First-principles data

r2SCAN meta-GGA run on an extra Rh atom in amorphous GeSe2, charge +1, mean over cells' lowest sites (remark: this method missed its lab check; a learned potential made the glass; the guest binds to a flaw of the glass in some cells) finished: separation of the rhodium atom from its closest neighbor = 2.40 Å